Simulation summary

Q: What does r2SCAN molecular dynamics give for one impact of a neutral 25 eV Ar atom on SiO2 α-quartz (0001) with 9.7 geminal Si–OH per nm², following replacement of 6.3 OH per nm² with Cl (incident along the normal, on a line that passes 1.52 Å from Cl 0.7 Å above the top and 1.33 Å from O 2.2 Å below the top, slab at 0 K) (remark: one trajectory, not a mean)?
A: The greatest recoil energy of any of the slab's Cl atoms is 3.36 eV and the greatest recoil energy of any of the slab's H atoms is 0.30 eV.